Calculations on a S interstitial (Sᵢ) in trigonal ordered CdSe₀.₅S₀.₅ [P3m1, trigonal] (at the allowed chemical potentials that minimize its formation energy) with r²SCAN+rVV10 with HSE06 band edges yield a defect formation energy ΔHD,q (q = +2, EF = EV) of 1.33 eV, a defect formation energy ΔHD,q (q = +1, EF = EV) of 1.13 eV, a defect formation energy ΔHD,q (q = 0, EF = EV) of 1.40 eV and a defect formation energy ΔHD,q (q = -2, EF = EV) of 4.97 eV.
Calculations on a Pr substitutional on K (PrK) in tetragonal ordered KMgAs₀.₅P₀.₅ [P4mm, tetragonal] (site 1b, x/a = 0.5, y/b = 0.5, z/c = 0.28) with r²SCAN+rVV10 with HSE06 band edges (remark: 4f levels left out) yield a (+2/+1) double donor level above the valence band of 1.44 eV, a (+2/+1) double donor level below the conduction band of 0.83 eV, a (+1/0) donor level above the valence band of 2.04 eV and a (+1/0) donor level below the conduction band of 0.23 eV.
Calculations on a Co substitutional on Nb (CoNb) in orthorhombic Cu₃NbSe₂S₂ [Cmm2, orthorhombic] with r²SCAN with HSE06 band edges yield a number of unpaired electrons in the +1 charge state of 3, a number of unpaired electrons in the -1 charge state of 5 and a number of unpaired electrons in the -2 charge state of 4.
Calculations on the (210) surface of orthorhombic ZrCrP [Pnma, orthorhombic] (terminated by P over Zr) with DFT (r2SCAN) yield an outward relaxation of surface P atoms relative to the slab center of -0.02 Å.